Calculated properties

La₃YTi₄O₁₄ (R3̄m) was studied in r2SCAN, where its magnetic moment per atom equals 0.00 Bohr magnetons per atom.
SnSe₃ (P2₁/m) was studied in rev-vdW-DF2, where its magnetic moment per atom equals 0.00 Bohr magnetons per atom.
Mn2Ga2Ge (C2/m) was studied in r2SCAN, where its magnetic moment per atom equals 0.00 Bohr magnetons per atom.
Within r2SCAN, Zr₁₀In₃Sb₃ (Fmm2) is found to have a magnetic moment per atom of 0.00 Bohr magnetons per atom.